PET-OMat-S (machine-learned potential) gives CoAgCu (#44) (at 9 GPa) a V/N of 13 Å3/atom. DFT (PBE) gives In₂PAs (#156) (remark: without LO-TO splitting) a highest phonon wavenumber at q = 0 (without LO–TO splitting) of 288 cm^-1. DFT (PBE) gives InGaN₂ (#8) (+1.5% uniaxial strain along [100]) a lattice constant a of 12.68 Å, a unit-cell edge length b of 3.380 Å, a unit-cell edge length c of 5.916 Å, a crystallographic density Dx of 6.336 g/cm3, a nearest-neighbor distance averaged over all atoms of 2.028 Å and a minimum first-shell distance around In of 2.137 Å. DFT-LDA predicts that Ti₂ZrMoSi₄ (#25) has a V/N of 15 Å3/atom.